Computed values

Calculations on the 193Ir Mössbauer spectrum of La2Rh3IrGa4 (space group P-4m2) with DFT (r2SCAN) yield a quadrupolar splitting for Ir of 1.41 mm/s, an Ir-site V_zz of 9.12 ×10²¹ V/m² and an Ir-site field-gradient asymmetry parameter of 0.00.
Calculations on Ti4TaMn5 (space group P4/mmm, tetragonal) with r2SCAN with spin–orbit coupling yield a m_orb(Ta) for M ∥ c of -0.019 Bohr magnetons.
With HSE06 with spin–orbit coupling, we obtain for conduction electrons in YbPo (space group Fm-3m, cubic) a Seebeck coefficient at 900 K and a carrier concentration of 1e+18 cm⁻³ of -162 uV/K.
Calculations on KMnH2Cl8 (space group P-1, triclinic) with r2SCAN+U+rVV10 yield a heat of formation of -0.92 eV per atom.
With r2SCAN with spin–orbit coupling, we obtain for CaLaFeO4 (space group I4mm, tetragonal) a MAE per unit volume of 0.064 MJ/m³ and an E_MAE of 0.037 meV per magnetic atom.
With r2SCAN+rVV10, we obtain for a Ni3Sn4 (100)/Cu2ZnGeS4 (001) stack an interface dipole potential step ΔV of 0.04 eV.
Calculations on Y4CN (space group Imma) with DFT (r2SCAN) yield a total magnetic moment per atom of 0.00 Bohr magnetons per atom.
With r2SCAN with spin–orbit coupling, we obtain for Co2RuIr9 (space group P4/mmm) a MAE per unit volume of 0.75 MJ/m³ and an E_MAE of 0.39 meV per magnetic atom.
With DFT (r2SCAN), we obtain for Sr4Cu3Au (space group Pmm2, orthorhombic) an Au-site V_zz of 15.6 ×10²¹ V/m², an Au-site field-gradient asymmetry parameter of 0.59, a magnitude of e²qQ/h at the Au site of 206 MHz and a position of the highest-frequency peak in the gold NQR spectrum of 109 MHz.
With DFT (r2SCAN), we obtain for ZrTi2Al2 (space group P4/mbm) (remark: The state that began with all its spins parallel has moments of quite other sizes, and lies 37 meV per spin above this order in r2SCAN, which is far less than in the model. So its spins don't follow the model, and none of these values can be relied on) a Weiss temperature of -78 K.
With r2SCAN with spin–orbit coupling, we obtain for Ba3Sc2S6 (space group I4/mmm, tetragonal) a 600 K thermoelectric power (TEP) without doping of 229 uV/K.
Calculations on a Ti interstitial (Ti_i) in TiS2 (space group R-3m, rhombohedral) with hybrid DFT (HSE06) yield a trap level E_t − E_v (4+/3+) of 0.32 eV and a trap depth E_c − E_t (4+/3+) of 0.33 eV.
Calculations on V3Co4Zn (space group P4/mmm, tetragonal) with r2SCAN with spin–orbit coupling yield a m_orb(Co) for M ∥ c of 0.037 Bohr magnetons.
Calculations on Sr2Ir12Si7 (space group P-6, hexagonal) with DFT (r2SCAN) yield an elastic anisotropy (universal index) of 0.63.
Calculations on CrBe2 (space group P63/mmc, hexagonal) with r2SCAN with spin–orbit coupling yield a MAE per unit volume of 0.0069 MJ/m³ and an E_MAE of 0.0012 meV per magnetic atom.
Calculations on 197Au Mössbauer spectroscopy of Ca3Au2Ga7 (space group R-3m, rhombohedral) with DFT (r2SCAN) yield a quadrupolar splitting for Au of -0.95 mm/s, an Au-site V_zz of -8.97 ×10²¹ V/m² and an Au-site field-gradient asymmetry parameter of 0.00.
With DFT (r2SCAN), we obtain for AuGa (space group I4/mcm, tetragonal) an Au-site V_zz of 38.5 ×10²¹ V/m², an Au-site field-gradient asymmetry parameter of 0.18, a magnitude of e²qQ/h at the Au site of 510 MHz and a position of the highest-frequency peak in the gold NQR spectrum of 256 MHz.
Calculations on BaAu2Zn5 (space group Immm, orthorhombic) with DFT (r2SCAN) yield an Au-site V_zz of -10.2 ×10²¹ V/m² and an Au-site field-gradient asymmetry parameter of 0.16.
Calculations on Ta5Nb4Pt (space group P4/mmm) with DFT (r2SCAN) yield a Pt-site V_zz of -25.3 ×10²¹ V/m² and a Pt-site field-gradient asymmetry parameter of 0.00.
Calculations on a Cl substitutional on O (ClO) in BaTi5O11 (space group P21/c, monoclinic) (4e site at (0.3, 0.59, 0.23), most favorable growth conditions for the defect) with r2SCAN with HSE06 band edges (remark: further charges may be stable) yield a defect formation energy at mid-gap of 0.48 eV.
Calculations on a Si (111)/ZnSiO3 (100) stack with r2SCAN+rVV10 yield a work of separation (WoS) of 1.45 J/m^2 and an interface dipole potential step ΔV of 0.53 eV.
Calculations on a Pb interstitial (Pb_i) in Li8PbO6 (space group R-3, rhombohedral) with hybrid DFT (HSE06) (remark: further charges may be stable) yield a trap level E_t − E_v (4+/2+) of 1.70 eV, a trap depth E_c − E_t (4+/2+) of 2.39 eV, a trap level E_t − E_v (2+/0) of 3.06 eV and a trap depth E_c − E_t (2+/0) of 1.03 eV.
Calculations on Sc4CN (space group C2/m, monoclinic) with DFT (r2SCAN) yield a total magnetic moment per atom of 0.00 Bohr magnetons per atom.
Calculations on 197Au Mössbauer spectroscopy of HfRhAu2 (space group Cmcm, orthorhombic) with DFT (r2SCAN) yield a quadrupolar splitting for Au of 1.56 mm/s, an Au-site V_zz of 14.7 ×10²¹ V/m² and an Au-site field-gradient asymmetry parameter of 0.15.